Task: estimate the MACE-MPA-0 (machine-learned potential) result for ordered Hg0.75Zn0.25Se0.75Te0.25 (space group Pmm2, no. 25).
Answer: shear modulus (Hill average) 14.54 GPa, Young's modulus (Hill average) 38.98 GPa, Poisson's ratio (Hill average) 0.340, longitudinal speed of sound in a polycrystal 2.933 km/s, transverse speed of sound in a polycrystal 1.443 km/s and elastic Debye temperature 154.1 K